Calculated properties

## SrHg₃Ga (space group I4mm, tetragonal), in the unit cell of SrZn₃Ga
MACE-MPA-0 (machine-learned potential) results
remark: without LO-TO splitting
highest-frequency Γ mode without LO–TO splitting: 264 cm-1